Crystal & Case & Method & Remark & Result \\
\hline
hydroxylated monoclinic HfO2(-111), with 2.3 terminal OH and 2.3 bridging OH per nm² & O atom (in C5MoO5; bonded to C, and to Hf of the surface; one of 2 alike) of the adsorbed product of the step Mo(CO)6 → Mo(CO)5* + CO, coverage 0.76 per nm² & HSE06 ΔSCF on r2SCAN+rVV10 geometries & its lab check passed, but had no case like this; the product may have lower forms & O 1s XPS peak position on a binding-energy scale zeroed at the adsorbate-free surface's vacuum level and calibrated with one measured line 538.44 eV; O 1s BE shift from the substrate signal 3.25 eV \\
low-cristobalite SiO2 (101) facet terminated by single silanols at 4.9/nm² & O atom (in a molecule with no bond to the surface; bonded to C and Si; accepting an H bond from O) of intact adsorbed SiMe3(OMe), θ = 0.61 nm⁻² & PBEsol ΔSCF on r2SCAN+rVV10 geometries & its lab check passed, but had no case like this & O 1s XPS peak position on a binding-energy scale zeroed at the adsorbate-free surface's vacuum level and calibrated with one measured line 538.10 eV; O 1s BE shift from the substrate signal 0.15 eV \\
a-Al2O3 with OH coverage of 7.2 nm⁻² & surface O atom (bonded to H and Al, and to Al of the adsorbate; 0.1 Å below the adsorbate-free surface's top heavy atom) beside intact adsorbed AlCl3, θ = 0.90 nm⁻² & r2SCAN ΔSCF on r2SCAN+rVV10 geometries & its lab check passed, but had no case like this; one small patch, and a learned potential made the glass; the surface is metastable, as it has a lower form; a bond of the surface opens & O 1s XPS peak position on a binding-energy scale zeroed at the adsorbate-free surface's vacuum level and calibrated with one measured line 538.40 eV; O 1s BE shift from the substrate signal 2.37 eV; initial-state contribution to the substrate-referenced oxygen 1s binding-energy shift 1.44 eV; final-state relaxation term in BE(O 1s) − BE(substrate O 1s) 0.93 eV \\